Computed values

unsupported (011) nanosheet comprising 8 cationic layers of orthorhombic Pca21-HfO₂, polar axis along c, clean surfaces by r²SCAN+rVV10 (remark: not checked against measurements; it may have no barrier to the lower form; only metastable) => mean cation–anion bond length in cation layer 7 (numbered from the positively polarized face) 2.118 Å, mean cation–anion bond length in cation layer 8 (numbered from the positively polarized face) 2.075 Å
T-phase (P42/nmc) Hf₀.₅Zr₀.₅O₂ (100) film with 8 layers of metal ions and vacuum on both sides, Miller indices referred to a 3.6 × 3.6 × 5.2 Å cell, alternating Hf and Zr planes, 3 O adsorbed as peroxide per 37 Å² cell on each surface by r²SCAN+rVV10 (remark: not checked against measurements; it may have no barrier to the lower form; only metastable) => average bond distance in metal layer 7 counting from the face with the higher vacuum energy 2.139 Å, average bond distance in metal layer 8 counting from the face with the higher vacuum energy 2.145 Å